When tetragonal HfTi2Pt4Bi4 [#121] is calculated with WC, the calculated minimum direct band gap is 0.766 eV.